Computed values

The reaction O-SiMe3* + ZrCl4 → O-ZrCl3* + SiMe3Cl (inhibitor's displacement; following O-H* + SiMe3(NMe2) → O-SiMe3* + HNMe2; the grafted Si is bonded to one O of the surface) on α-cristobalite SiO2(101) with 4.9 single silanols per nm² (1.63 nm² cell) was studied in HSE06-D3(BJ)//r2SCAN+rVV10 (remark: not checked against measurements; a higher saddle may lie on the way), where its activation barrier (from the adsorbed state) equals 1.91 eV, its transition-state energy (relative to the separated reactants) equals 0.74 eV, its reverse barrier (from the adsorbed products) equals 1.60 eV and its overall barrier (largest rise from any state to a later one, desorption included) equals 1.91 eV.
The reaction MoOF4 → MoOF3* + F* at a full inhibitor layer of aniline (bound by aniline → C6H6N* + ½ H2; 2.6 per nm²) on bare (110) face of molybdenum (1.54 nm² cell) was studied in r2SCAN+rVV10 (remark: not checked against measurements; the adsorbed precursor is ionized, so this holds only at about one per cell; the inhibitors move aside, over an unknown barrier; the top may be a constrained point on the way into the layer), where its activation barrier (from the adsorbed state) equals 1.21 eV.
The reaction H* + H* → H2(g) (recombinative desorption) at the two atoms of one dimer (Ge-H and Ge-H) on otherwise clean Si(001)-2×1, with its top three layers of Ge (2.36 nm² cell) was studied in HSE06-D3(BJ)//r2SCAN+rVV10 (remark: r2SCAN+rVV10 missed its lab check on barriers; a higher saddle may lie on the way; other bonds change too; the surface rearranged as it relaxed), where its activation barrier equals 1.97 eV and its reverse barrier (from the adsorbed products) equals 0.91 eV.
Within rev-vdW-DF2//r2SCAN+rVV10, the etch step (*Si)2(*SiH)SiF + H2O(g) → (*Si)2SiF(OH) + *SiH2 (H2O breaking the Si-Si dimer bond) on (2×1) Si(100) with H on every dimer atom, one each (1.18 nm² cell) (remark: r2SCAN+rVV10 missed its lab check on barriers) is found to have an activation barrier (from the adsorbed state) of 1.05 eV, a transition-state energy (relative to the separated reactants) of 0.81 eV, a reverse barrier of 1.82 eV and an overall barrier (largest rise from any state to a later one) of 1.05 eV.